amorphous SiO2 with 4.1 OH groups per square nanometer, reaction O-H* + O-Si(nPr)Cl2* → (O)2Si(nPr)Cl* + HCl (later ligand exchange; following O-H* + Si(nPr)Cl3 → O-Si(nPr)Cl2* + HCl; the grafted Si is bonded to one O of the surface), in-plane supercell area 1.45 nm²; transition-state theory on ωB97M-V//r2SCAN+rVV10 with a CCSD(T) cluster correction (remark: r2SCAN+rVV10 missed its lab check on barriers; a higher saddle may lie on the way; one patch of a glass that a learned potential made); log10 of the rate constant of crossing the barrier in s⁻¹ (100 °C): -7.2; log10 of the rate constant of crossing the barrier in s⁻¹ (200 °C): -3.2; log10 of the rate constant of crossing the barrier in s⁻¹ (300 °C): -0.7; log10 of the rate constant of crossing the barrier in s⁻¹ (400 °C): 1.1
(2×1)-reconstructed Si(001) slab with the remaining surface sites capped by H atoms, reaction GeH3C4H9(g) → GeH2C4H9* + H* (dissociative adsorption) at the two atoms of one dimer (bare Si and bare Si), A_cell = 2.36 nm²; transition-state theory on rev-vdW-DF2//r2SCAN+rVV10 (remark: r2SCAN+rVV10 missed its lab check on barriers); log10 of the rate constant of crossing the barrier in s⁻¹ (from the adsorbed state, 400 °C): 10.2; log10 of the rate constant of crossing the barrier in s⁻¹ (from the adsorbed state, 600 °C): 10.7; log10 of the rate constant of crossing the barrier in s⁻¹ (from the adsorbed state, 800 °C): 11.0; log10 of the rate constant of crossing the barrier in s⁻¹ (from the adsorbed state, 1000 °C): 11.2